Calculated properties

Calculations on Cu substituting for Co at the coincidence interface of Si-terminated CoSi2(111) with bcc Ta(110) (substituting for Co 1.5 Å from the interface plane, one solute atom per 1.22 nm², matched at 5:8 surface cells, rotated by 24.7°, Ta strained by 0.5% and -1.5%) with r2SCAN (remark: not checked against measurements; an idealized interface, with no sites tried inside the Ta) yield an E_seg relative to a substitutional site in bulk CoSi2 (negative if bound) of 0.29 eV.